We ran DFT (r2SCAN) on YOF in No. 62 and found that its electron Frohlich coupling is 6.63, its hole Frohlich coupling is 5.73 and its mean longitudinal polar phonon is 67 meV.